{"compound": "vanadium disilicide (VSi2)", "space_group": "P6222", "system": "(10-10) surface, outer planes as cut: V/Si2/Si/V2 at depths of 0.0/0.6/1.3/2.0 Å", "method": "RPBE//rev-vdW-DF2", "remark": "not checked against measurements", "surface energy (at mid-range chemical potentials) [J m⁻²]": 2.32}
{"compound": "Cu(111) surface, no adsorbates or surface termination groups", "system": "reaction H2 → H* + H* (dissociative adsorption), slab model with a 0.88 nm² lateral cell", "method": "RPBE//r²SCAN+rVV10", "remark": "r2SCAN+rVV10 missed its lab check on barriers", "activation energy from the adsorbed state [eV]": 0.76, "transition state energy with respect to the isolated reactants [eV]": 0.79, "reverse barrier [eV]": 0.59, "effective energy barrier (largest climb from any state to any later state on the path) [eV]": 0.79}
{"compound": "the gas-phase dissociative electron attachment e⁻ + InMe3(CO) → InMe3⁻ + CO", "method": "ωB97M-V//ωB97X-D3(BJ)", "remark": "not checked against measurements", "thermochemical threshold at 0 K [eV]": -0.04}
{"compound": "gas-phase dissociation SiF2(OiPr) → SiF2 + OiPr", "method": "r²SCAN-D4//ωB97X-D3(BJ)", "remark": "not checked against measurements", "bond dissociation energy at 0 K [eV]": 3.07}
{"compound": "wurtzite Al0.917In0.083N, 180° domain wall, (10-10) wall plane", "system": "IDB* (zigzag) domain wall, one random supercell of 216 sites, no configurational averaging", "method": "r²SCAN+rVV10", "mean Al bond length in the bulk-like region of a domain [Å]": 1.896, "mean In bond length in the bulk-like region of a domain [Å]": 2.106, "average bond length of Al at the domain wall [Å]": 1.890, "average bond length of In at the domain wall [Å]": 2.108}
{"compound": "gaseous Zr(CH2tBu)Cl3⁻", "system": "doublet, anion of: trichloro(neopentyl)zirconium", "method": "ωB97X-D3(BJ)", "zero point energy (ZPE) [eV]": 4.117}
{"compound": "hydrogen transfer from CNH2* to the Sc/Si-terminated ScSi(010) surface (c < a < b axis convention) to give CNH* and H*", "method": "RPBE//rev-vdW-DF2", "remark": "not checked against measurements; the program warned about an electronic state", "reaction energy for separately adsorbed reactants and products [eV]": -0.69}
{"compound": "gas-phase reaction Ti(NMe2)(OMe)3 → TiH(OMe)3 + MeN=CH2", "method": "PBE0-D3(BJ)", "remark": "not checked against measurements", "reaction enthalpy change, ΔH_rxn (298 K) [kJ mol⁻¹]": 197.0, "ΔS of reaction at T = 298 K and p = 1 bar [J/(mol K)]": 162}
{"compound": "isolated Zr⁰–Sb⁰ atom pair", "system": "zirconium projectile, antimony target at rest, energies in the laboratory system, classical scattering by the repulsive branch of the lowest state identified", "method": "scalar-relativistic r²SCAN", "remark": "not checked against measurements", "nuclear stopping cross section per target atom at a projectile energy of 175 eV [eV Å²]": 470, "nuclear stopping cross section per target atom at a projectile energy of 525 eV [eV Å²]": 876, "nuclear stopping cross section per target atom at a projectile energy of 1749 eV [eV Å²]": 1610, "nuclear stopping cross section per target atom at a projectile energy of 5248 eV [eV Å²]": 2580}
{"compound": "third intermediate in the aqueous cleavage of the Ge-Ge bond of GeH(OH)2-GeH3 (a cluster model of germanium) by F⁻", "system": "3 further explicit waters, etchant at 1 mol/L, associative path; at this point: with the bond broken and a new group on the center", "method": "ωB97M-V/SMD//B3LYP-D4", "IAO charge on the central Ge atom [e]": 1.51, "charge of the departing Ge atom in the intrinsic atomic orbital basis [e]": -0.38, "Ge–F Wiberg index for the newly created bond": 0.48}
{"compound": "CHOH on the Al/Co-terminated (110) surface of CoAl", "method": "rev-vdW-DF2", "remark": "some starts fell apart, so it may be short-lived", "net Bader charge of the adsorbate [e]": -0.79, "work function change upon adsorption at one adsorbate per 0.91 nm² [eV]": -0.41, "top harmonic vibrational frequency of the adsorbed species [cm^-1]": 3530}
{"compound": "wz-AlN:Ca,Si with 4.17% Ca and 4.17% Si as percentages of all cation sites", "system": "zero pressure, one Al44Ca2Si2N48 SQS", "method": "r²SCAN+rVV10", "mean Z*⊥(N), perpendicular to c [e]": -2.55, "mean transverse (Born) effective charge Z*T of N for displacement and polarization along c [e]": -2.69}
{"compound": "reaction Ni(PF3)4(g) + Al(C2H5)3(g) → NiAl(s) + 4 PF3(g) + 3 C2H4(g) + 3/2 H2(g)", "method": "r²SCAN+rVV10//rev-vdW-DF2", "remark": "this method missed its lab check, putting depositions too far uphill", "reaction energy without zero-point or thermal corrections [eV]": 4.28, "ΔG_rxn (200 °C, each gas at 1 bar) [eV]": -0.77, "ΔG_rxn (300 °C, each gas at 1 bar) [eV]": -1.68, "ΔG_rxn (400 °C, each gas at 1 bar) [eV]": -2.57}
{"compound": "thermal ALD of RuAl on Al-terminated RuAl(100) from Ru(tmm)(CO)3, then Al(CH3)3, then H2", "system": "doses: 10 Pa for 2 s then 100 Pa for 10 s then 100 Pa for 10 s, with 5 s purges, tmm: trimethylenemethane", "method": "a mean-field microkinetic model on optB88-vdW//rev-vdW-DF2 (worse than guessing on published processes)", "remark": "this model missed its lab check; growth from the precursor alone may be false; the model has no sink for the precursor's carbon, so any that stays limits growth; no growth of RuAl, with solid C favoured; that may be false, as this functional puts deposition too far uphill; not yet steady", "net growth per cycle (GPC) of Al at 300 °C [atoms/nm²]": 0.037, "net growth per cycle (GPC) of Ru at 300 °C [atoms/nm²]": 0.014}
{"compound": "S substituting for Mo at the (211) twin boundary in C11b MoSi2", "system": "one solute atom per 0.85 nm²", "method": "PBEsol", "remark": "not checked against measurements", "free-surface minus interface segregation energy per solute atom (Rice-Wang, negative = embrittling), with the most stable site on either fracture surface [eV]": -2.98}
{"compound": "amorphous 2:3:1 indium-gallium-zinc oxide", "system": "O atom (bonded to 2 In and 2 Ga; 3.76 Å from the defect) at interstitial H (charge -1; as H on metal; nearest metals In at 1.8 Å, In at 2.1 Å, Ga at 2.9 Å, In at 3.0 Å and Ga at 3.4 Å)", "method": "LAK on r²SCAN geometries", "remark": "such values missed their lab check; a learned potential made the glass; usually not the lowest form at this charge", "oxygen-17 quadrupolar coupling C_Q [MHz]": -1.56}
{"compound": "the aqueous cleavage of the Ge-H bond of GeH2(GeH3)-H (a cluster model of germanium) by HF", "system": "3 further explicit waters, etchant at 1 mol/L, direct path with no adduct", "method": "ωB97M-V/SMD//B3LYP-D4", "remark": "this method missed its lab check; ωB97M-V's barriers for Ge and SiGe are far above those from measured etch rates", "contribution of the gas-phase electronic energy to Δ‡G at T = 25 °C [kJ mol⁻¹]": 132.6, "implicit solvation contribution to the free energy barrier at 25 °C [kJ mol⁻¹]": -32.8, "zero-point vibrational energy (ZPVE) contribution to the Gibbs energy of activation at 25 °C [kJ mol⁻¹]": -2.6, "ΔH‡_thermal (25 °C, excl. ZPE) [kJ mol⁻¹]": 0.3, "entropic contribution (−TΔS‡) to the Gibbs free energy of activation at 25 °C [kJ mol⁻¹]": 47.7}
{"compound": "amorphous InGaZnO4 of low density (5.24 g/cm³)", "system": "Ga atom (neighbours O at 1.82, 1.85 and 1.89 Å; nearest metal Zn at 3.16 Å; 1.84 Å from the defect) with the most spin in its sphere at an O vacancy (charge +1; the missing O was bonded to 2 In, 1 Ga and 1 Zn; nearest metals Ga at 1.8 Å, Zn at 2.3 Å, In at 2.4 Å, In at 3.1 Å and Ga at 3.7 Å)", "method": "HSE06 on r²SCAN geometries", "remark": "not checked against measurements; a learned potential made the glass; this method's Ga and In couplings were 30 to 70% too small in two measured radicals; the isotropic part lacks core polarization; this form is never the stable one in HSE06", "isotropic hyperfine parameter for ⁶⁹Ga [MHz]": 2026, "smallest-magnitude principal value of the ⁶⁹Ga hyperfine tensor [MHz]": 1961, "intermediate-magnitude principal value of the ⁶⁹Ga hyperfine tensor [MHz]": 1961, "principal ⁶⁹Ga hyperfine coupling constant of largest magnitude [MHz]": 2155}
{"compound": "Sc-substituted polar orthorhombic HfO2 with Sc on 6.25% of cation sites and 1.56% of the O sites vacant to compensate it", "system": "(111) film with εxx = εyy = +2% in the film plane, one quasirandom Hf30Sc2O63 supercell, monodomain, index 1 for the long axis, index 3 for the polarization direction relative to fluorite", "method": "LDA", "remark": "not checked against measurements", "piezoelectric tensor component e33 [C m⁻²]": -1.17, "piezoelectric tensor component e31 [C m⁻²]": -1.68, "piezoelectric tensor component e32 [C m⁻²]": -1.41, "piezoelectric tensor component e15 [C m⁻²]": -0.23, "piezoelectric tensor component e24 [C m⁻²]": 0.76}
{"compound": "bare W(110)", "system": "tetrakis(dimethylamido)hafnium adsorbed on a full inhibitor layer of 1,3-diisopropylimidazol-2-ylidene (bound by IiPr → C9H15N2* + ½ H2; 1.3 per nm²), 1.48 nm² cell", "method": "r²SCAN+rVV10", "remark": "not checked against measurements; the reference layer relaxed to a lower form", "molecular adsorption energy (negative if bound) [eV]": -1.11}
{"compound": "isolated Xe⁰–Lu⁰ atom pair", "system": "lowest-lying state found, measured from the free-atom dissociation limit", "method": "scalar-relativistic r²SCAN", "remark": "not checked against measurements", "interaction potential at an internuclear distance of 1.5 Å [eV]": 46.15, "interaction potential at an internuclear distance of 1.6 Å [eV]": 32.64, "interaction potential at an internuclear distance of 1.8 Å [eV]": 16.54, "interaction potential at an internuclear distance of 2 Å [eV]": 8.516, "interaction potential at an internuclear distance of 2.2 Å [eV]": 4.430, "interaction potential at an internuclear distance of 2.4 Å [eV]": 2.298}
{"compound": "surface reaction CHOH_ads → CH_ads + OH_ads over Rh(211)", "method": "rev-vdW-DF2", "C-O separation at the saddle point for the dissociating bond [Å]": 1.81, "absolute value of the transition-state imaginary frequency, frozen slab [cm^-1]": 410, "net charge on the adsorbate at the saddle point (Bader partitioning) [e]": -0.45, "change in forward activation energy on including zero-point energy [eV]": -0.06}
{"compound": "Si(100)-(2×1), with one NH2 and one H on each dimer, and every NH2 on the same side of the row", "system": "reaction N-H* + SiMe3(NMe2) → N-SiMe3* + HNMe2 (SiMe3(NMe2) = (dimethylamino)trimethylsilane), 1.18 nm² cell, gas at 10 Pa", "method": "transition-state theory on r²SCAN+rVV10", "remark": "this method missed its lab check on sticking probabilities", "log10 of the net rate per site in s⁻¹ at 150 °C, ignoring competing reactions": -11.8, "log10 of the net rate per site in s⁻¹ at 250 °C, ignoring competing reactions": -10.1, "log10 of the net rate per site in s⁻¹ at 350 °C, ignoring competing reactions": -8.8, "log10 of the net rate per site in s⁻¹ at 450 °C, ignoring competing reactions": -7.9}
{"compound": "gaseous MoO2I2", "system": "name: diiododioxomolybdenum", "method": "B2GP-PLYP-D3(BJ)//ωB97X-D3(BJ)", "remark": "not checked against measurements; probably a little low, as the bonds to iodine come out too short", "vertical EA [eV]": 1.96, "negative-ion vertical detachment energy [eV]": 2.69}